DFT results

optB86b-vdW on r2SCAN geometries run on HfC (Fm-3m), dissolved Ga, rich limits set by the pure elements or spontaneous vacancies, ignoring other compounds (remark: the same calculation in r2SCAN missed its lab check; this route is in doubt) finished: equilibrium activation energy for diffusion by the Hf vacancy mechanism, relative to its most stable site (Hf-rich limit) = 14.02 eV, C-rich equilibrium activation enthalpy of diffusion via V_Hf, with its most stable site as the zero of energy = 9.79 eV